At the DFT (PBE) level, Cs$_{2}$PtO$_{2}$ in Cmcm, no. 63 shows a formation energy per atom of -0.91 eV per atom.
At the DFT (PBE) level, NaAu in Fm$\bar{3}$m, no. 225 shows a formation energy per atom of -0.14 eV per atom.
At the DFT (PBE) level, CrPdAs in P$\bar{6}$2m, no. 189 shows a largest local moment of 3.16 μ_B, a volume magnetization μ$_{0M}$ of 0.79 T, an absolute DOS spin polarization at E$_{F}$ of 31 % and an energy change from FM to the most stable non-FM ordering of 98 meV per magnetic atom.
At the r2SCAN meta-GGA level, NpNiGa in P-62m shows a calculated band-gap energy of 0.00 eV.
At the HSE06 hybrid DFT level, half-Heusler HfCoBi shows a calculated band-gap energy of 1.22 eV.
At the r²SCAN+rVV10 level, NiV2Br6 in Pnnm shows a largest local moment of 2.47 μ_B, a volume magnetization μ$_{0M}$ of 0.22 T and an energy change from FM to the most stable non-FM ordering of -65.3 meV per magnetic atom.
At the r2SCAN meta-GGA level, KCu2H3O2(SeO4)2 in C2/m shows a volume of 11.4 Å3/atom.
According to r²SCAN+U, CeYb4O5 in R-3m (remark: the magnetic order is undecided) has a largest local moment of 0.94 μ_B, a volume magnetization μ$_{0M}$ of 0.10 T and an absolute DOS spin polarization at E$_{F}$ of 31 %.
At the a test of r²SCAN+rVV10's magnetic order (no splitting calculated) level, KOsO3 in Fd-3m shows a HSE06 mean altermagnetic band splitting of 0.000 eV.
According to r2SCAN meta-GGA, TiIrGa in Pnma has a theoretical density of 11.26 g cm⁻³, an energy relative to competing phases of 102 meV per atom, an atomization energy per atom of 5.65 eV per atom and an electronic density of states at the Fermi level N(E$_{F}$) of 0.20 per eV per atom.
According to r²SCAN+U, Li$_{7}$CuFe$_{2}$O$_{10}$ in P$\bar{1}$, no. 2 has a net magnetic moment μ of 0.00 μB/atom.
At the r²SCAN+D4 level, GeH2Br2 in P-1 shows a volume of 23.5 Å3/atom.